r2SCAN meta-GGA run on Ta4FeGe in P4/mcc, No. 124 finished: average QTAIM atomic volume of Ta = 16.5 Å^3, average QTAIM atomic volume of Fe = 14.3 Å^3, average QTAIM atomic volume of Ge = 17.7 Å^3
r2SCAN meta-GGA run on TmRuB2 in Pnma, No. 62 finished: average QTAIM atomic volume of Tm = 13.3 Å^3, average QTAIM atomic volume of Ru = 16.6 Å^3, average QTAIM atomic volume of B = 9.1 Å^3
r2SCAN+U shifted to the HSE06 gap run on olivine cobalt(III) phosphate finished: static index of refraction (electronic only) = 2.01, ε∞ = 4.02, refractive index at 589 nm = 2.16, optical birefringence (λ → ∞) = 0.311, birefringence Δn at 589 nm = 0.445, V-number = 6.6
r2SCAN meta-GGA run on MoCrGaC in P63mc, No. 186 finished: nearest-neighbour Cr–C distance = 2.00 Å, nearest-neighbour Mo–C distance = 2.13 Å, nearest-neighbour Cr–Ga distance = 2.73 Å
r2SCAN+rVV10 run on CoTh2Br2 in C2/m finished: ωp = 2.36 eV, RMS Fermi velocity = 3.53 ×10⁵ m/s, bulk resistivity × electron mean free path = 32.8 ×10⁻¹⁶ Ω m², lowest free-carrier plasma energy = 0.22 eV, ωp,max = 2.93 eV, ρλ along the most favorable axis = 20.5 ×10⁻¹⁶ Ω m²
r2SCAN+rVV10 run on Na4Au2BiSb in Amm2, No. 38 finished: Bi-site Vzz = -35.4 ×10²¹ V/m², EFG asymmetry parameter η at the Bi site = 0.63, abs(CQ) for Bi = 362 MHz, highest-frequency Bi NQR line = 58.3 MHz, Sb-site Vzz = -14.9 ×10²¹ V/m², EFG asymmetry parameter η at the Sb site = 0.26
r2SCAN+rVV10 run on CaMgTe2 in Pmmn, No. 59 finished: abs(CQ) for Mg = 2.98 MHz, highest-frequency Mg NQR line = 0.882 MHz
r2SCAN meta-GGA run on V2Se3 in P1, No. 1 finished: E_above_hull = 78 meV atom⁻¹, cohesive energy = 4.31 eV per atom, ρ = 5.35 g cm⁻³
r2SCAN meta-GGA run on Y2PtS in R-3m, No. 166 finished: optical reflectivity R at 450 nm = 29 %, optical reflectivity R at 550 nm = 26 %, optical reflectivity R at 633 nm = 36 %, optical reflectivity R at 650 nm = 37 %
r2SCAN meta-GGA run on TiVAl2 in I4/mmm, No. 139 finished: imaginary part of the interband dielectric function at 3 eV = 14, imaginary part of the interband dielectric function at 5 eV = 7.8
r2SCAN+rVV10 shifted to the HSE06 gap run on Cs5AsP4S12 in P42/m, No. 84 finished: direct absorption onset at α = 1 μm⁻¹ = 3.18 eV, calculated blueshift of the absorption onset from the bandgap = 0.11 eV, direct absorption onset at α = 10 μm⁻¹ = 3.47 eV, α_direct at λ = 589 nm = 0.00 per μm, theoretical maximum power conversion efficiency of a 0.5 μm thick solar cell from direct absorption = 2.9 %
r2SCAN meta-GGA run on La8CoRuPd2 in P2/m, No. 10 finished: nearest-neighbour La–Co distance = 2.60 Å, nearest-neighbour La–Ru distance = 2.79 Å, nearest-neighbour La–Pd distance = 2.94 Å
r2SCAN meta-GGA run on Ni8Si in I4/mmm, No. 139 finished: heat of formation = -0.17 eV per atom
r2SCAN+rVV10 run on Y4Bi2AsSe in P2/m finished: DOS at the Fermi level (SOC included) = 0.27 per eV per atom
r2SCAN meta-GGA run on Rh6Zn5Ga in Cmmm finished: Ga-site Vzz = 0.25 ×10²¹ V/m², EFG asymmetry parameter η at the Ga site = 0.73, abs(CQ) for Ga = 1.03 MHz, highest-frequency Ga NQR line = 0.557 MHz
r2SCAN meta-GGA run on Y2MgRh5Ge2 in P4/mbm, No. 127 finished: density of electronic states at εF = 0.27 per eV per atom